Simulation summary

SrCaLaBiO6 (Pc), O vacancy
functional: the study of a defect (r2SCAN, against HSE06's band edges)
defect formation energy E_f (EF at midgap, most favorable chemical potentials): 1.50 eV

cinnabar (HgS) (P3_221), interstitial hydrogen
functional: the study of a defect (r2SCAN+rVV10, against HSE06's band edges)
defect formation energy E_f (EF at midgap, most favorable chemical potentials): 1.03 eV
ΔE_form(H_i, q = +1) at the VBM: -0.07 eV